Simulation summary

PET-MAD-S 1.6 (machine-learned potential) gives Mo3Ir [Pm-3n] a ΔH_f of -0.09 eV/atom.
DFT-PBE predicts that NiCuPt₄Fe₂ [P4/mmm, #123] (periodic 1/1 multilayer) (remark: not the ground state) has a ΔH_f of -0.19 eV/atom.
DFT-r2SCAN gives SnCu₂Mg₂Sb [P4̄m2, #115] (periodic 1/1 multilayer) a volume of 19.6 Å3/atom.
DFT (LDA) predicts that ordered AlAs₀.₅P₀.₅ [R3m, #160] has a hole effective mass (harmonic mean over directions) of 0.279 m0.
PBEsol+D3 predicts that a 2D sheet of SnSSe (double layer, interlayer rotation 180°, Se–Se eclipsed across the interface) has an interlayer binding energy of the bilayer of 0.349 J m⁻².
DFT-PBE gives In₆N₂P₂SbAs [P3m1, #156] (periodic 1/1 multilayer) (remark: doubtful: the k-mesh, or the interpolation on it, may be too coarse) an average bond length from Sb to its 4 closest atoms of 2.801 angstrom.
PET-OMAD-S (machine-learned potential) gives In3As2Sb [P3m1] a ΔH_f of -0.14 eV/atom.
DFT-PBE gives hcp palladium a density ρ of 11.45 g/cm3, a mean NN distance of 2.774 angstrom, a unit-cell edge length a of 2.774 angstrom, a unit-cell edge length c of 4.630 angstrom and an average bond length from Pd to its 12 closest atoms of 2.795 angstrom. Measurements on Pd (Fm-3m) find a density of 12 g/cm³ (near STP).
PET-OMat-S (machine-learned potential) gives NiCuRu₄ [P3̄m1, #164] (periodic 1/1 multilayer) a ΔH_f of 0.18 eV/atom.
MACE-MPA-0 (machine-learned potential) predicts that Zn₄ThLa [Pmma, #51] (periodic 2/2 multilayer) has an incompressibility of 52 GPa.
DFT-PBE gives VTa [Cmmm, #65] (periodic 3/3 multilayer) an average bond length from Ta to its 8 closest atoms of 2.825 angstrom.
PBE+D3 gives a 2D sheet of gallium(II) sulfide (180°-twisted bilayer with S in the hollow position) an electron affinity χ of 3.84 eV.